Computed values

Within r2SCAN meta-GGA, orthorhombic Ge1 Ir1 O3 in Pmma is found to have an enthalpy of formation of -1.0 eV atom⁻¹. tetragonal Cd8 Li3 S12 V1 in P-4 was studied in r2SCAN meta-GGA, where its enthalpy of formation equals -0.9 eV atom⁻¹.